Calculated properties

According to RPBE//r2SCAN+rVV10, 4H-SiC(0001), with one H on each top Si atom, after adsorbing 1.0 HCl per nm² (0.98 nm^2 surface supercell) (remark: a rebuilt layer, which a real surface needn't reach; on the hexagonally stacked one of this polytype's two terraces; r2SCAN+rVV10 missed its lab check on level shifts) has a shift of the vacuum level from the unmodified surface (against the potential deep in the slab) of 0.07 eV.
According to LDA, Be-doped polar orthorhombic Hf₀.₅Zr₀.₅O₂ (Pca2₁) with Be on 9.38% of cation sites and charge-compensating vacancies on 4.69% of O sites (σ = 0, Zr₁₅Hf₁₄Be₃O₆₁ SQS (one configuration), monodomain, direction 1 = longest axis, direction 3 = +P defined from the fluorite structure) (remark: not checked against measurements) has an elastic constant C11 of 353 GPa, an elastic constant C22 of 340 GPa, an elastic constant C33 of 350 GPa, an elastic constant C23 of 126 GPa, an elastic constant C13 of 129 GPa and an elastic constant C12 of 148 GPa.
According to r²SCAN, O-vacancy defect in a-In-Ga-Zn-O of metal composition In:Ga:Zn = 3:2:1 (atomic) (arithmetic mean over O sites with 4-fold coordination by In) (remark: a learned potential made the glass; not checked against measurements) has an energy relative to the average O site (charge +2) of 0.01 eV.
At the harmonic transition-state theory on optB88-vdW//rev-vdW-DF2 level, the reaction Ir(C2H4)2(Cp)* → Ir(cyclo[CCHCHCHCH])(C2H4)2* + H* on Ir(211) (remark: the same calculation in rev-vdW-DF2 missed its lab check on barriers; it probably has a faster way to split; no saddle was found on the path) shows a log10 of the forward rate constant in s⁻¹ (200 °C) of 8.3, a log10 of the forward rate constant in s⁻¹ (300 °C) of 9.3, a log10 of the forward rate constant in s⁻¹ (400 °C) of 10.0, a log10 of the backward rate constant in s⁻¹ (300 °C, per site at unit coverages) of -9.8 and a log10 of the reaction probability per collision from the gas (300 °C) of 0.0.
At the transition-state theory on r2SCAN+rVV10 level, the reaction PH3(g) → PH2* + H* (dissociative adsorption) at the two atoms of one dimer (bare Si and bare Si) on clean Si(001)-2×1, with one Ga atom just under the site (2.36 nm² cell) (remark: this method missed its lab check on barriers) shows a log10 of the rate of crossing the barrier in s⁻¹ (from the gas at 1 Torr, per free site, 800 °C) of 4.7 and a log10 of the rate of crossing the barrier in s⁻¹ (from the gas at 1 Torr, per free site, 1000 °C) of 4.4.
According to r2SCAN on HSE06 geometries, interstitial cobalt (Coᵢ) in monoclinic hafnium dioxide (charge 0, spin 1/2, about C1 symmetry, nucleus: O with 4 Hf at 2.10 to 2.29 Å, 2.89 Å from the atom with the most spin) (remark: in a test radical the isotropic part was over 25% off the all-electron value) has an isotropic ¹⁷O hyperfine coupling a of 11.6 MHz and an axial ¹⁷O hyperfine coupling b (A∥ = a + 2b) of 3.50 MHz.
According to HSE06 ΔSCF on r2SCAN geometries, a zinc-site vacancy (VZn) in zinc(II) oxide (ZnO) (charge -2, atom: Zn with 4 O at 1.88 to 2.02 Å, 3.2 Å from the defect) (remark: such values missed their lab check, which had only other elements) has a core-level Zn 2p binding-energy shift (relative to the perfect crystal) of -1.05 eV.
According to PBE0-D3(BJ), gaseous [ZnMeF]2 has a Zn-C distance (centre to ligand) of 1.920 Å, a Zn-F distance (centre to ligand) of 1.942 Å, an intrinsic atomic orbital charge on the central Zn of 1.34 e, a Bader charge on the central Zn of 1.10 e and a distance between the two central atoms of 2.974 Å.
According to PBE0-D3(BJ), the gas-phase reaction InCl2(OMe) → InHCl2 + HCHO (remark: not checked against measurements) has an activation enthalpy at 298 K (one step) of 134.0 kJ/mol and an activation entropy at 298 K and 1 bar (one step) of -17 J/(mol K).
According to PBEsol, Pca2₁ Hf₀.₅Zr₀.₅O₂ with an uncompensated oxygen-vacancy concentration of 3.12% of the O sublattice (σ = 0, Hf₁₆Zr₁₆O₆₂ SQS (one configuration), homogeneous P reversal through Pbcm, O anions traversing the metal planes) (remark: not checked against measurements) has a switching barrier of 129.4 meV per formula unit, an energy of the reversed state relative to the start, with the dopants left in place of 1.5 meV per formula unit and a spontaneous polarization (half the charge switched along c) of 65.1 μC/cm².
At the RPBE ΔSCF on r2SCAN+rVV10 geometries level, a C atom (bonded to 3 F, and to Rh of the surface) of intact adsorbed CF3 on adsorbate-free Rh(111) (surface coverage 1.01 nm⁻²) (remark: not checked against measurements) shows a core-level C 1s binding-energy shift (relative to C bonded to 4 H in gaseous CH4, after adding the adsorbate-free surface's work function) of 3.21 eV.
At the r²SCAN level, an O atom (bonded to 2 Ga and 1 Zn; to 1 In, 1 Ga and 1 Zn without the defect; 2.27 Å from the defect) at an O vacancy holding two H (charge +2; as one H on metal and a hydroxyl; the missing O was bonded to 1 In, 1 Ga and 2 Zn; nearest metals In at 1.8 Å, Zn at 2.0 Å, Zn at 2.2 Å, Ga at 2.4 Å and Zn at 3.6 Å) in amorphous mixed oxide of indium, gallium and zinc in the atomic proportions 2:1:1 (remark: such values missed their lab check; a learned potential made the glass) shows a quadrupole coupling C_Q of ¹⁷O of 3.92 MHz and a field-gradient asymmetry η of 0.27.
According to ωB97X-D3(BJ), gaseous Te(SH)2⁻ (doublet, anion of: bis(sulfanyl)tellurium) has a zero-point energy of 0.474 eV, a lowest harmonic wavenumber of 77 cm-1 and a highest harmonic wavenumber of 2749 cm-1.
According to PBEsol, rutile-type TiO₂ with 1 Al and 1 P substituted on the Ti sublattice per 8-formula-unit cell (energetically most favorable arrangement found, stress-free (P1), referred to the ideal rutile cell with a ≤ b) (remark: not checked against measurements; the cell is polar, so this may be a frozen ferroelectric's response; undoped rutile TiO2 comes out much too soft; includes local shifts around the defects) has an ionic polarization from formal charges of 28.1 μC/cm².
According to transition-state theory on r2SCAN+rVV10, the reaction C6H18NSi2* + H2O → SiMe3(NHSiMe3) + OH* at a full inhibitor layer of hexamethyldisilazane (bound by SiMe3(NHSiMe3) → Si2C6H18N* + ½ H2; 2.0 per nm²) on clean tungsten (110) surface (A = 1.48 nm², P = 10 Pa) (remark: this method missed its lab check on layers' densities and losses; a higher saddle may lie on the way; includes a rearrangement of the surface; some of the layer's molecules broke further as it was packed; the loss may only thin the layer) has a log10 of the net rate per site in s⁻¹, ignoring competing reactions (150 °C) of -0.9, a log10 of the net rate per site in s⁻¹, ignoring competing reactions (250 °C) of -0.2, a log10 of the net rate per site in s⁻¹, ignoring competing reactions (350 °C) of 0.4 and a log10 of the net rate per site in s⁻¹, ignoring competing reactions (450 °C) of 0.8.
According to LDA, magnesium-doped wurtzite ZnO (33.3% of cation sites) ((0001) epitaxial film, biaxial strain of +1%, alloy modelled by one Zn₃₂Mg₁₆O₄₈ SQS, spatially uniform P reversal passing through hexagonal BN-like layers) (remark: the same calculation in r2SCAN+rVV10 missed its lab check; real films switch at far lower fields) has an intrinsic coercive field from the path's steepest slope (forward) of 19.9 MV/cm and an intrinsic coercive field from the path's steepest slope (backward) of 20.0 MV/cm.
At the PBEsol level, migration of the Sn_In–V_In pair in indium(III) phosphide (InP) (path: the lowest for long-range travel, charge -2) (remark: the same calculation in r2SCAN missed its lab check) shows a migration volume (positive if pressure raises the barrier) of 4.1 Å³, a slope of the migration barrier with tensile biaxial strain in the (001) plane (minimum over orientations) of -55 meV/%, a slope of the migration barrier with tensile biaxial strain in the (001) plane (maximum over orientations) of 65 meV/%, a slope of the migration barrier with tensile strain under uniaxial stress along [110] (minimum over orientations) of -33 meV/% and a slope of the migration barrier with tensile strain under uniaxial stress along [110] (maximum over orientations) of 43 meV/%.
At the ωB97M-V//ωB97X-D3(BJ) level, gaseous ScCl3 (name: scandium trichloride) shows a change in the cation's energy on relaxing from the neutral's geometry of -0.74 eV and a change in the anion's energy on relaxing from the neutral's geometry of -0.28 eV.
According to LAK + Boltzmann transport with a constant relaxation time, Ca3Ag2Al7 in R-3m (r2SCAN structure) (remark: the same calculation in r2SCAN missed its lab check on Hall coefficients for a constant mean free path; the mean Hall coefficient's sign depends on the scattering that is assumed) has an ordinary weak-field Hall coefficient at 295 K (negative if electron-like) (field along a) of -1.24 ×10⁻¹⁰ m³/C, an ordinary weak-field Hall coefficient at 295 K (negative if electron-like) (field along c) of 2.23 ×10⁻¹⁰ m³/C and an ordinary weak-field Hall coefficient at 295 K (negative if electron-like) (averaged over directions) of -0.085 ×10⁻¹⁰ m³/C.
At the RPBE-D3//r2SCAN+rVV10 level, PH₃ adsorbate on OH/NH-terminated β-Si₃N₄(0001) (6.0 OH nm⁻², 6.0 NH nm⁻²) (adsorbed as the whole molecule, 0.67 per square nanometre) (remark: not checked against measurements; the surface is metastable, as it has a lower form) shows an adsorption energy (negative if bound) of -0.28 eV.
According to ωB97X-D3(BJ), the ligand-exchange pathway from MoO₂Br₂ + AlH₃ to MoH(O)₂Br + AlH₂Br in the gas phase has a reaction entropy at 298 K and 1 bar of 24.3 J/(mol K) and a zero-point contribution to the reaction enthalpy of 4.5 kJ/mol.
According to HSE06-D3(BJ)//r2SCAN+rVV10, the etch step PF3(g) → F (on 1 Al) + PF2 (on 1 Al and 1 O) (PF3 breaking its P-F bond) on bare α-Al2O3(0001) (1.37 nm² cell) (remark: not checked against measurements) has an activation barrier (from the adsorbed state) of 0.42 eV, a transition-state energy (relative to the separated reactants) of -0.36 eV and a reverse barrier of 1.56 eV.
According to HSE06-D3//r2SCAN+rVV10, BF₃(ads) on a-SiO₂, OH site density 4.1 /nm² (adsorbed as the whole molecule, 0.69 per square nanometre) (remark: the same calculation in r2SCAN+rVV10 missed its lab check; one small patch, and a learned potential made the glass; the surface is metastable, as it has a lower form; at best metastable, as a reacted form is lower in r2SCAN+rVV10) has an adsorption energy (negative if bound) of -0.72 eV.
According to r2SCAN+rVV10, the band of the C-H stretch of CH3 bonded to three Ru (one mode per cell) at the reacting site before the step Me* + H* → CH4 (earlier: CH4 dissociates at a bond to H) on bare Ru(0001) (1.0 nm² cell) (remark: such values missed their lab check in r2SCAN+rVV10) has a harmonic wavenumber of 2936 cm-1, an anharmonic wavenumber (Morse estimate) of 2787 cm-1 and a harmonic wavenumber with D in place of H of 2160 cm-1.